DFT results

B1 yttrium(III) nitride, (0 0 1)-oriented surface, film thickness 12.1 Å | BLYP | CBM depth below vacuum: 2.31 eV
4H-SnS2 (P63mc), sheet, 1 layer | PBE+D3 | CBM depth below vacuum: 5.38 eV [lab value: SnS2 (P-3m1): electron affinity = 4.16 eV (single crystal, 300 K, slight surface contamination, possible band bending, XPS and IPES)]